DFT results

Eu1 F1 Sb1 Zn1 [No. 129] / DFT (PBEsol) / R at 589 nm 33.87 % / optical constant n at 589 nm 3.699 / extinction coefficient at 589 nm 0.542 / optical constant n at 193 nm 0.712 / extinction coefficient at 193 nm 1.710
InAl2NAsP [Pm] / r2SCAN meta-GGA / R at 589 nm 25.80 % / optical constant n at 589 nm 3.042 / extinction coefficient at 589 nm 0.250 / optical constant n at 193 nm 1.820 / extinction coefficient at 193 nm 2.356
In1 Sb1 Se1 Te2 [No. 160], at 6 gigapascals / rev-vdW-DF2 / R at 589 nm 64.69 % / optical constant n at 589 nm 4.459 / extinction coefficient at 589 nm 4.551 / optical constant n at 193 nm 1.355 / extinction coefficient at 193 nm 1.798
Ca1 Ir1 Pd1 [No. 74] / r2SCAN meta-GGA / R at 589 nm 61.60 % / optical constant n at 589 nm 2.562 / extinction coefficient at 589 nm 3.742 / optical constant n at 193 nm 1.327 / extinction coefficient at 193 nm 1.538
CdZn3O4 [P-4m2], -2.25% biaxial strain in the (001) plane / DFT (PBEsol) / R at 589 nm 14.43 % / optical constant n at 589 nm 2.064 / extinction coefficient at 589 nm 0.510 / optical constant n at 193 nm 2.010 / extinction coefficient at 193 nm 0.576 / onset of the high-absorption region (α ≥ 10/μm) 1.592 eV
Pb4SSe2Te [Cccm] / DFT (PBEsol) / R at 589 nm 62.62 % / optical constant n at 589 nm 6.124 / optical constant n at 193 nm 1.269 / extinction coefficient at 193 nm 1.375
C3 Hf4 Sn1 [No. 194] / r2SCAN meta-GGA / R at 589 nm 50.95 % / optical constant n at 589 nm 3.191 / extinction coefficient at 589 nm 2.909 / optical constant n at 193 nm 1.692 / extinction coefficient at 193 nm 1.859
Cu<sub>2</sub>CdSnSe<sub>4</sub> (copper cadmium tin selenide) [No. 5] / TASK / R at 589 nm 25.25 % / optical constant n at 589 nm 1.836 / extinction coefficient at 589 nm 1.335 / optical constant n at 193 nm 1.732 / extinction coefficient at 193 nm 1.814
CuAu-type NbIr, uniaxial strain ∥ [001]: +2%, transverse dimensions constant / DFT-LDA / R at 589 nm 61.22 % / optical constant n at 589 nm 4.533 / extinction coefficient at 589 nm 4.018 / optical constant n at 193 nm 1.174 / extinction coefficient at 193 nm 2.578
CoTi3Cu4 [P4mm] / OFR2 / R at 589 nm 60.34 % / optical constant n at 589 nm 2.722 / extinction coefficient at 589 nm 3.688 / optical constant n at 193 nm 1.095 / extinction coefficient at 193 nm 1.938
Ta3 Ti5 [No. 155], in the Ta<sub>3</sub>W<sub>5</sub> lattice / DFT (PBEsol) / R at 589 nm 63.38 % / optical constant n at 589 nm 2.992 / extinction coefficient at 589 nm 4.093 / optical constant n at 193 nm 0.977 / extinction coefficient at 193 nm 2.563
Mo4 Ta1 W5 [No. 123], +3% biaxial strain parallel to (001), zero out-of-plane strain / r2SCAN-L / R at 589 nm 57.12 % / optical constant n at 589 nm 3.822 / extinction coefficient at 589 nm 3.522 / optical constant n at 193 nm 0.909 / extinction coefficient at 193 nm 2.885
Pt2Se3 [Cmcm] / rev-vdW-DF2 / R at 589 nm 42.46 % / extinction coefficient at 589 nm 2.031 / optical constant n at 193 nm 1.548 / extinction coefficient at 193 nm 1.751
Cl6 I1 P1 [No. 113], at 2 gigapascals / TASK / R at 589 nm 9.928 % / optical constant n at 589 nm 1.920 / extinction coefficient at 589 nm 0.000 / optical constant n at 193 nm 1.287 / extinction coefficient at 193 nm 0.419
C2 Mo1 N2 Nb3 [No. 156] / MS-B86bl / R at 589 nm 48.42 % / optical constant n at 589 nm 4.278 / extinction coefficient at 589 nm 2.306 / optical constant n at 193 nm 2.246 / extinction coefficient at 193 nm 2.347
ThRhAs [P-42m] / DFT (PBEsol) / R at 589 nm 50.22 % / optical constant n at 589 nm 3.949 / extinction coefficient at 589 nm 2.690 / optical constant n at 193 nm 1.410 / extinction coefficient at 193 nm 2.619